According to r2SCAN+rVV10, CsNiPu2Se4 (Cmcm) has a Ni magnetic moment of -0.93 μ_B and a Pu magnetic moment of 4.82 μ_B.